DFT results

1. MgZn2Te3 (P3m1, No. 156), (11-20)-oriented surface, 6.5 Å thick film: LDA electron affinity 3.8 eV
2. wurtzite magnesium telluride, (10-10)-oriented surface, 8.0 Å thick film: MACE-MPA-0 (machine-learned potential) surface energy 0.3 J/m2
3. AlIn2GaAs3P (Cm, No. 8): LDA (remark: doubtful: it includes the strain energy of another functional's geometry) energy of mixing from AlIn2GaAs4 and AlIn2GaP4 in the P-42m structure 4.182 meV/atom
4. Fe3Mo (Fm-3m, No. 225): PBEsol calculated band gap 0.0 eV
5. Nb6AlIn (Pm-3): r²SCAN (remark: doubtful: the cell and its end members may not have kept one structure) energy of mixing from Nb3Al and Nb3In in the Pm-3n structure 0.653 meV/atom
6. B1 cesium iodide, (110)-oriented surface, 13.5 Å thick film: LDA ionization potential 5.3 eV [experiment: CsI (Pm-3m): ionisation energy = 6.45 eV (photoelectric threshold)]
7. Ti2SSe3 (P3m1), As substituting for Se (site 2 of 3), 1 in 12: PBE+D3(BJ) lattice constant a 3.441 Å, lattice constant c 11.50 Å, mean distance from the doped site to its 3 nearest neighbours 2.555 Å, change in volume per atom -1.085 %
8. NbW2MoS8 (P-6m2, No. 187), neutral W vacancy (V_{W}), 36-atom supercell, elemental reference states: LDA (remark: doubtful: it includes the strain energy of another functional's geometry) formation energy 6.2 eV
9. ScGaO3 (R3c): AM05 volume 11 Å³/atom
10. Li3Cl2Br (P3m1, No. 156), Te on the Br site (Te_{Br}) (site 2 of 2), 1 out of 8: HSE06 calculated widest gap near the Fermi level 3.450 eV, calculated gap between filled and empty levels 0.000 eV, net spin moment of the cell 1 μB, largest spin moment on one atom 0.479 μB
11. rocksalt tin telluride (Fm-3m, No. 225), neutral interstitial Li (Li_{i}), calculated in a cell of 32 atoms: PBEsol calculated gap between filled and empty levels 0.000 eV
12. BaSi (barium monosilicide) (Cmcm, No. 63), (100)-oriented surface, 4.9 Å thick film: PET-OMat-S (machine-learned potential) surface energy 0.5 J/m2
13. Cd3SeTe2 (P3m1, No. 156), (11-20)-oriented surface, 9.2 Å thick film: PBE0@PBE electron affinity 3.6 eV
14. BaPb (Cmcm, No. 63), (100)-oriented surface, 7.9 Å thick film: PBE surface energy 0.6 J/m2
15. PtCuAl4 (I422), neutral Al vacancy, 24-atom cell: BLYP density of states within about 0.4 eV of the Fermi level 0.380 states/eV per atom
16. GaAs (gallium arsenide), film with its surfaces parallel to the (10-10) planes, thickness ≈ 10 Å: PBE ionization potential 4.8 eV
17. LaTa3O9 (C2/m), N substituting for O (site 2 of 7), 1 in 18: vdW-DF2 (remark: doubtful: it includes the strain energy of another functional's geometry) substitution energy 4.9 eV
18. cinnabar (mercury sulfide), (10-10)-oriented surface, 11.9 Å thick film: SCAN electron affinity 4.4 eV
19. ScRu, film with its surfaces parallel to the (110) planes, ca. 9 Å thick, outermost scandium exchanged for titanium: PBEsol work function 4.5 eV
20. Zr2ScN3 (Immm, No. 71): PET-OMat-S (machine-learned potential) transverse speed of sound in a polycrystal 4.897 km/s, elastic Debye temperature 706.6 K
21. alpha-tin monoxide, H on the O site (H_{O}), 5% H-doped, under -0.75% (001) epitaxial strain: r²SCAN+D3(BJ)-ATM density of states within about 0.4 eV of the Fermi level 0.074 states/eV per atom
22. Bi2O2Se (bismuth oxyselenide) (I4/mmm, No. 139), (101)-oriented surface, 7.5 Å thick film: LDA calculated band gap 1.6 eV
23. WMo3S6Se2 (Pm, No. 6): LDA (remark: doubtful: it includes the strain energy of another functional's geometry) formation energy -1.0 eV/atom
24. Pt2Ge3 (Pnma), (100) surface, 8.2 Å film: PBEsol mean distance to the nearest neighbour 2.463 Å, distance between the film's outermost nuclei 7.892 Å, shortest distance between two atoms 2.418 Å